First-principles data

magnesium niobium cobalt antimonide (MgNb2Co3Sb3) in No. 9 by PBE -> net magnetization 0.00 μ_B/atom
KLaMn4As4 in P4/mmm by r2SCAN -> formation enthalpy -0.81 eV atom⁻¹